formula	symmetry	case	functional	remark	result
Sr5As2P6	C2/m	holes	r2SCAN+SOC	The undoped crystal's own electrons and holes change the coefficient by 10 μV/K or more up to 10¹⁸ per cm³ at 900 K, and the second set's often at heavier doping and lower temperature too. Those values hang on the gap, and on giving electrons and holes the same relaxation time. r2SCAN usually makes a gap too narrow. HSE06 gives these bands a gap of 1.70 eV	S at carrier concentration 1e+18 cm⁻³ and T = 600 K 649 uV/K; S at carrier concentration 1e+19 cm⁻³ and T = 600 K 452 uV/K; S at carrier concentration 1e+20 cm⁻³ and T = 600 K 260 uV/K; S at carrier concentration 1e+21 cm⁻³ and T = 600 K 108 uV/K
trigonal ErCrTeO₆	#163	-	r2SCAN+U	4f levels left out	formation energy relative to the convex hull 0.0 meV per atom; ρ_calc 6.78 g/cm3; net non-4f magnetic moment 0.00 μB per formula unit; formation enthalpy with spin-orbit coupling -2.418 eV atom⁻¹
β-RhBi₂	-	-	HSE06+SOC	-	σ3/τ (undoped, 300 K) 24 ×10¹⁸ per Ω m s; σ3/τ (undoped, 600 K) 29 ×10¹⁸ per Ω m s; σ3/τ (undoped, 900 K) 36 ×10¹⁸ per Ω m s
YMoB4	Pbam	-	r2SCAN+SOC	The undoped crystal's own electrons and holes change the coefficient by 10 μV/K or more up to 10¹⁸ per cm³ at 300 K, up to 10¹⁹ at 600 K and up to 10²⁰ at 900 K, and the second set's often at heavier doping and lower temperature too. Those values, of which some even have their sign reversed, hang on the gap, and on giving electrons and holes the same relaxation time. r2SCAN usually makes a gap too narrow. HSE06 gives these bands a gap of 0.54 eV	c-axis Seebeck coefficient αc (undoped, T = 300 K) 280 uV/K; c-axis Seebeck coefficient αc (undoped, T = 600 K) 169 uV/K; c-axis Seebeck coefficient αc (undoped, T = 900 K) 113 uV/K